Computed values

Mn3Fe9Co2Ni (space group Cm) / HSEsol (remark: doubtful: it includes the strain energy of another functional's geometry) / ΔE_mix vs. R3m MnFe3Ni and R3m MnFe3Co -67.56 meV/atom